Calculated properties

LiAg3Cl4 in I-42m by r²SCAN+D4+SOC (remark: doubtful: it includes the strain energy of another functional's geometry) => E_f -0.96 eV/atom
intermetallic TaPd8 in I4/mmm, no. 139 by r2SCAN => E_f -0.34 eV/atom
CaCdNb4O12 in C2/m by PBEsol => E_f -2.68 eV/atom
Ce6Ge3Br4Cl2 in C2/m, no. 12 by r²SCAN+D3(BJ) => E_f -1.70 eV/atom
CdHg3Te4 in Amm2 by MACE-MPA-0+D3(BJ) (machine-learned potential) => E_f -0.10 eV/atom
intermetallic LaPd4Ga in Cmmm, no. 65 by HSE06 => E_f -0.98 eV/atom
yttrium bismuth telluride (Y3BiTe2) in C2/m, no. 12 by MS-B86bl (remark: doubtful: it includes the strain energy of another functional's geometry) => E_f -1.26 eV/atom
Ta3Al2C in P4132 by r²SCAN+SOC => E_f -0.55 eV/atom
intermetallic Ni6AuAg3In2 in P3m1, no. 156 by N12 => E_f 0.09 eV/atom
ZnInPO in Pmc21, no. 26 by r²SCAN+D3(BJ) (remark: doubtful: it includes the strain energy of another functional's geometry) => E_f -0.88 eV/atom
cesium thallium manganese chloride (Cs2TlMnCl6) in Fm-3m, no. 225 by PET-OMat-S (machine-learned potential) => E_f -1.62 eV/atom
ZnCd4S2Te3 in Cm by HSE06 => E_f -0.62 eV/atom
Ba2Sr2HfSnS8 in Pm by r2SCAN => E_f -1.90 eV/atom
HfTiVS4Te2 in Cm, no. 8 by rev-vdW-DF2 => E_f -1.09 eV/atom
intermetallic Fe3RuCo2Ni2 in Fmm2, no. 42 by BEEF-vdW (remark: doubtful: it includes the strain energy of another functional's geometry) => E_f 0.09 eV/atom
Ga2Al6N6AsP in Cm, no. 8 by mBEEF (remark: doubtful: it includes the strain energy of another functional's geometry) => E_f -0.91 eV/atom
Hf2SeTe3 in P-3m1, no. 164 by r²SCAN+D3(BJ) => E_f -1.12 eV/atom
calcium mercury bromide (CaHgBr2) in R-3m, no. 166 by PBEsol => E_f -1.55 eV/atom
MgCd3Zn2Te6 in Cm by PET-OMat-S (machine-learned potential) => E_f -0.52 eV/atom
zirconium niobium molybdenum nitride (ZrNb2MoN4) in P3m1, no. 156 by PET-MAD-S 1.6 (machine-learned potential) => E_f -1.20 eV/atom
zirconium zinc antimonide (Zr4ZnSb) in P4/mcc, no. 124 by SG4 (remark: doubtful: it includes the strain energy of another functional's geometry) => E_f -0.41 eV/atom
SnGeSTe in Pm, no. 6, 2D sheet, 1 layer by HSE06 (remark: doubtful: it includes the strain energy of another functional's geometry) => E_f -0.18 eV/atom
tantalum ruthenium germanide (TaRu3Ge2) in P4/mmm, no. 123 by HSE06 (remark: doubtful: it includes the strain energy of another functional's geometry) => E_f -0.44 eV/atom
intermetallic FeCo6Ni5 in Immm, no. 71 by PBEsol => E_f 0.00 eV/atom